Simulation summary

| compound | system | method | remark | ⁹⁵Mo Fermi contact coupling [MHz] | anisotropic ⁹⁵Mo hyperfine constant b (A∥ = a + 2b) [MHz] |
|---|---|---|---|---|---|
| tetragonal rutile tin dioxide | Mo_Sn defect, charge +1, spin 1/2, about D2h symmetry, nucleus: Mo with 6 O at 1.94 to 1.99 Å, part of the defect and with the most spin | DD-PBE0 on HSE06 geometries | transition-metal guests' couplings missed their lab check; the orbital term is left out, and may be large | 67.5 | 34.3 |